DFT results

Rb$_{2}$TiCl$_{4}$F$_{2}$ in C2/m / r2SCANh, of the electrons alone, at long wavelengths / birefringence: 0.143 / refractive index n: 1.612
Na2CoV2O7 in P-421m / HSE06, on the structure from r2SCAN+U, of the electrons alone, at long wavelengths / birefringence: 0.204 / refractive index n: 1.765
ZnNi$_{9}$O$_{10}$ (zinc nickel oxide) in P$\bar{1}$ / HSE06, on the structure from r2SCAN+U, of the electrons alone, at long wavelengths / birefringence: 0.005 / refractive index n: 2.240
murdochite-type Ni$_{6}$MnO$_{8}$ / HSE06, on the structure from r2SCAN+U, of the electrons alone, at long wavelengths / birefringence: 0.000 / refractive index n: 2.237
KNbAs2O8 in P21/c / r2SCAN, of the electrons alone, at long wavelengths / birefringence: 0.086 / refractive index n: 1.707
γ-Ca$_{2}$GeO$_{4}$ / PBE0, of the electrons alone, at long wavelengths / birefringence: 0.046 / refractive index n: 1.690
Ca6TiO8 in Fm-3m / r2SCANh, of the electrons alone, at long wavelengths / birefringence: 0.000 / refractive index n: 1.852
Sc$_{2}$MoO$_{6}$ (scandium molybdenum oxide) in P321 / r2SCANh, of the electrons alone, at long wavelengths / birefringence: 0.089 / refractive index n: 2.240
Ga$_{2}$SiTe in I$\bar{4}$2d / HSE06, of the electrons alone, at long wavelengths / birefringence: 0.032 / refractive index n: 3.394
BaY$_{2}$Si$_{3}$O$_{10}$ in P2$_{1}$/m / PBE0, of the electrons alone, at long wavelengths / birefringence: 0.023 / refractive index n: 1.713
AgCu$_{2}$PS$_{4}$ in Pmn2$_{1}$ / r2SCAN, of the electrons alone, at long wavelengths / birefringence: 0.073 / refractive index n: 2.794
Y$_{3}$Cu$_{3}$Sb$_{4}$ (yttrium copper antimonide) in I$\bar{4}$3d / r2SCAN, of the electrons alone, at long wavelengths / birefringence: 0.000 / refractive index n: 4.751
tetragonal SrMoO$_{4}$ / r2SCANh, of the electrons alone, at long wavelengths / birefringence: 0.001 / refractive index n: 1.832 [experiment: refractive index = 1.91 (at 589 nm)]
LuMoO$_{4}$ (lutetium molybdenum oxide) in C2/c / HSE06, on the structure from r2SCAN+U+rVV10, of the electrons alone, at long wavelengths / birefringence: 0.176 / refractive index n: 2.193
FeB2 in Pnma / r2SCAN, of the electrons alone, at long wavelengths / birefringence: 0.652 / refractive index n: 5.511
Ba(ClO$_{3}$)$_{2}$ in Fdd2 / r2SCANh, of the electrons alone, at long wavelengths / birefringence: 0.053 / refractive index n: 1.570
Pr$_{2}$NiMnO$_{6}$ (praseodymium nickel manganese oxide) in P2$_{1}$/c / HSE06, on the structure from r2SCAN+U, of the electrons alone, at long wavelengths / birefringence: 0.034 / refractive index n: 2.379
Mg$_{2}$Si$_{2}$Sb$_{3}$P in C2 / r2SCANh, of the electrons alone, at long wavelengths / birefringence: 0.119 / refractive index n: 3.128
Na3BiO(OH)4·2H2O in No. 2 / r2SCAN, of the electrons alone, at long wavelengths / birefringence: 0.099 / refractive index n: 1.662
ZnTiN2 in Pna21 / r2SCAN, of the electrons alone, at long wavelengths / birefringence: 0.092 / refractive index n: 2.693
CsCu$_{3}$O$_{2}$ (cesium copper oxide) in P$\bar{3}$m1 / r2SCAN, of the electrons alone, at long wavelengths / birefringence: 0.557 / refractive index n: 2.121
CdZn$_{2}$Te$_{3}$ (cadmium zinc telluride) in Imm2 / HSEsol, of the electrons alone, at long wavelengths / birefringence: 0.010 / refractive index n: 2.720
defect chalcopyrite CdIn$_{2}$Te$_{4}$ / r2SCAN, of the electrons alone, at long wavelengths / birefringence: 0.008 / refractive index n: 2.908
double perovskite CuO6Sr2Te / HSE06, on the structure from r2SCAN+U, of the electrons alone, at long wavelengths / birefringence: 0.063 / refractive index n: 1.980
Mg3MnTe4 in P-4m2 / PBEsol+U, on the structure from r2SCAN, of the electrons alone, at long wavelengths / birefringence: 0.008 / refractive index n: 2.417
KHoO$_{2}$ (potassium holmium oxide) in R$\bar{3}$m / r2SCANh, of the electrons alone, at long wavelengths / birefringence: 0.127 / refractive index n: 1.801
Na$_{2}$OsO$_{4}$ (sodium osmium oxide) in P$\bar{6}$2m / r2SCANh, of the electrons alone, at long wavelengths / birefringence: 0.479 / refractive index n: 2.012
Ba$_{2}$SiTe$_{4}$ in P2$_{1}$/m / HSE06, of the electrons alone, at long wavelengths / birefringence: 0.074 / refractive index n: 2.462
SrCaGa$_{4}$O$_{8}$ (strontium calcium gallium oxide) in Imm2 / r2SCAN, of the electrons alone, at long wavelengths / birefringence: 0.053 / refractive index n: 1.812
SrGa2Sb2O7 in R32 / HSE06, of the electrons alone, at long wavelengths / birefringence: 0.139 / refractive index n: 1.803
Y2ScN3 in C2/m / B3LYP, of the electrons alone, at long wavelengths / birefringence: 0.012 / refractive index n: 2.824
NdBi$_{3}$O$_{6}$ (neodymium bismuth oxide) in R3 / r2SCANh, of the electrons alone, at long wavelengths / birefringence: 0.041 / refractive index n: 2.317